Simulation summary

formula & symmetry & functional & remark & result \\
\hline
orthorhombic ThSc$_2$EuO$_6$ & Pmn2$_1$ & r2SCAN & the magnetic order is undecided & largest atomic moment 6.64 μB; magnetisation 0.62 T; lead of parallel spins over the best other order 0.0 meV per magnetic atom \\
MnFeVTe3 & R3m & PBE & - & largest atomic moment 4.07 μB; magnetisation 0.00 T; size of the spin polarisation at Fermi level 0.0 %; lead of parallel spins over the best other order -71 meV per magnetic atom \\
orthorhombic Fe$_2$NI & Pna2$_1$ & r2SCAN+rVV10 & - & largest atomic moment 2.90 μB; magnetisation 0.00 T; lead of parallel spins over the best other order -283 meV per magnetic atom \\
rhombohedral MnCoF$_6$ & R-3 & HSE06 & - & largest atomic moment 2.65 μB; magnetisation 0.69 T; lead of parallel spins over the best other order 19 meV per magnetic atom \\